{"compound": "pyrochlore Lu2V2O7", "space_group": "Fd-3m, #227", "system": "bands: r2scan", "method": "r2SCAN", "width W of the frontier d bands [eV]": 1.36, "strongest hopping in the frontier d bands [eV]": 0.188, "spread of the frontier d orbitals' levels [eV]": 0.31}